tetragonal ordered Ba<sub>0.5</sub>Sr<sub>0.5</sub>TiO<sub>3</sub> (space group P4/mmm) by r2SCAN meta-GGA (remark: doubtful) -> m<sub>h</sub>* (harmonic average over directions) 1.138 m0
monoclinic ordered Ge<sub>0.25</sub>Si<sub>0.75</sub>O<sub>2</sub> (space group C2), +1% biaxial strain in the (001) plane by GLLB-SC (remark: doubtful) -> m<sub>h</sub>* (harmonic average over directions) 2.839 m0
Ga3AlO6 (space group Cm), +3% uniaxial strain along [001] by DFT (PBEsol) (remark: doubtful) -> m<sub>h</sub>* (harmonic average over directions) 3.640 m0
monoclinic ordered In<sub>0.5</sub>Ga<sub>0.5</sub>N (space group Cm) by DFT (PBE) -> m<sub>h</sub>* (harmonic average over directions) 0.138 m0